- MnSb2Se5 (P2_1/m): HSE06+D3 (remark: the magnetic order is undecided) maximum on-site magnetic moment 4.38 μ_B, magnetisation μ0M 0.00 T, magnetic energy difference ΔE = E_other − EFM (lowest-energy other order) -30 meV per magnetic atom
- Ba2CaMnSe4 (Pnma): r2SCAN maximum on-site magnetic moment 4.23 μ_B, magnetisation μ0M 0.00 T, magnetic energy difference ΔE = E_other − EFM (lowest-energy other order) -26 meV per magnetic atom
- GeRuO4 (C2/m): r2SCAN maximum on-site magnetic moment 0.58 μ_B, magnetisation μ0M 0.00 T, magnetic energy difference ΔE = E_other − EFM (lowest-energy other order) -52 meV per magnetic atom
- La2MgNiO5 (P-6m2): r2SCAN+U maximum on-site magnetic moment 1.43 μ_B, magnetisation μ0M 0.00 T, magnetic energy difference ΔE = E_other − EFM (lowest-energy other order) -3 meV per magnetic atom
- FeCoB (Fmmm): PBEsol maximum on-site magnetic moment 1.74 μ_B, magnetisation μ0M 1.25 T, spin polarization ratio at the Fermi energy (absolute value) 16 %, magnetic energy difference ΔE = E_other − EFM (lowest-energy other order) 54 meV per magnetic atom
- CoWN2 (Cmcm): r2SCAN maximum on-site magnetic moment 2.38 μ_B, magnetisation μ0M 0.00 T, magnetic energy difference ΔE = E_other − EFM (lowest-energy other order) -10 meV per magnetic atom
- K3Sr5Nb4V4O24 (C2): r2SCAN maximum on-site magnetic moment 0.90 μ_B, magnetisation μ0M 0.12 T, spin polarization ratio at the Fermi energy (absolute value) 100 %, magnetic energy difference ΔE = E_other − EFM (lowest-energy other order) 6 meV per magnetic atom
- V2OS3 (C2/m): r2SCAN+rVV10 maximum on-site magnetic moment 1.07 μ_B, magnetisation μ0M 0.24 T, spin polarization ratio at the Fermi energy (absolute value) 71 %, magnetic energy difference ΔE = E_other − EFM (lowest-energy other order) 6 meV per magnetic atom